DFT results

r²SCAN run on InGaZnO4 (amorphous), H atom (neighbours Ga at 1.60 Å (which has 4 O); nearest O at 2.39 and 2.43 Å) at interstitial H (charge -1; as H on metal; nearest metals Ga at 1.6 Å, Ga at 2.6 Å, In at 2.7 Å, Zn at 2.9 Å and Ga at 3.0 Å) (remark: such values missed their lab check, which had only other elements; a learned potential made the glass; usually not the lowest form at this charge) finished: ²H quadrupole coupling C_Q (eQV_zz/h) = 0.066 MHz, quadrupolar asymmetry parameter η_Q = 0.11